Simulation summary

Compound, Symmetry, Functional, Average volume per atom [A^3/atom]
Cd3Be3SSe5, P3m1, PET-MAD-S 1.6+D3(BJ) (machine-learned potential), 21.8